First-principles data

crystal	symmetry	system	method	remark	result
PdPtTe₂(11-20) slab	R3m	slab thickness = 4.0 Å	PW91	-	VBM depth below vacuum 5.23 eV
B₆P₅N	Cm	point defect V_P× (site 3 of 3), 36-atom supercell	PBE0	doubtful: the run may have ended in a false, metastable or unconverged electronic or spin state	theoretical largest energy gap near the Fermi level 1.030 eV; theoretical highest occupied to lowest unoccupied eigenvalue gap 0.000 eV; net spin magnetic moment per cell 0.500 Bohr magnetons; max. atomic spin moment ms 0.199 Bohr magnetons
W2MoSi6	Fmmm	-	PBE	-	a-axis length 4.563 Å; unit-cell parameter b 7.869 Å; length of lattice vector c 13.69 Å; density ρ 8.545 g cm⁻³; average nearest-neighbor distance ⟨dNN⟩ 2.607 Å; separation of the closest pair of atoms 2.599 Å
Si3Ge3N8	C2	-	LDA	-	electron effective mass m* 0.54 m_0